{"formula": "MgCd3ZnS3Se2", "sg": "P1, #1", "case": "P1 atomic arrangement with 47% mixed pairs", "xc": "HSE", "energy relative to the Cm order with 37% unlike pairs [meV/atom]": -10.84}